DFT results

formula	symmetry	system	method	result
In$_2$Al$_2$N$_3$As	Cm	[010] axis strained uniaxially by +2.4%	PET-OMAD-S (machine-learned potential)	strain energy 2.377 meV per atom; σ (uniaxial, tension positive) 2.224 GPa
Sc$_4$InN$_5$	I4/mmm	[110] axis strained uniaxially by +1%	PBEsol	strain energy 1.084 meV per atom; σ (uniaxial, tension positive) 3.144 GPa
Ga3AlAs3Sb	P3m1	-2.4% biaxial strain in the (10-10) plane	PET-OMat-S (machine-learned potential)	strain energy 10.85 meV per atom; direction-averaged in-plane stress σ$_{ip}$ (positive for tension) -2.947 GPa
Co$_3$NiSi$_4$	R3	[1$\bar{1}$00] axis strained uniaxially by -3%	GFN1-xTB (tight binding)	strain energy 5.401 meV per atom; σ (uniaxial, tension positive) -4.815 GPa
Ba$_4$Hf$_3$ZrS$_{12}$	P$\bar{1}$	[001] axis strained uniaxially by -2%	PET-OMat-S+D3(BJ) (machine-learned potential)	strain energy 3.499 meV per atom; σ (uniaxial, tension positive) -2.352 GPa
Ni$_2$Cu$_3$	C2/m	-3% equibiaxial strain in (001)	PET-OMAD-S (machine-learned potential)	strain energy 16.16 meV per atom; direction-averaged in-plane stress σ$_{ip}$ (positive for tension) -8.580 GPa
infinite-layer CaCoO$_2$	P4/mmm	uniaxial ε_[100] = +1.6%, ε$_⊥$ = 0	SevenNet-l3i5 (machine-learned potential)	strain energy 1.415 meV per atom; σ (uniaxial, tension positive) 2.294 GPa
BaSrZr$_2$O$_6$	P4/mmm	+2% equibiaxial strain in (001)	rigid-ion Morse (force field)	strain energy 14.55 meV per atom; direction-averaged in-plane stress σ$_{ip}$ (positive for tension) 7.576 GPa